Simulation summary

Calculations on HgHI (space group P1) with HSE06+D3(BJ) yield a formation energy of -0.33 eV per atom.
Calculations on RhMo (space group P4/mmm) with r²SCAN yield a formation energy of -0.18 eV per atom.
Calculations on ordered Hf0.5Zr0.5O2 (space group I4_1/a) with TM yield a formation energy of -3.58 eV per atom.
Calculations on ZrPbO3 (space group R-3) with DFT-LDA (remark: doubtful: it includes the strain energy of another functional's geometry) yield a formation energy of -2.78 eV per atom.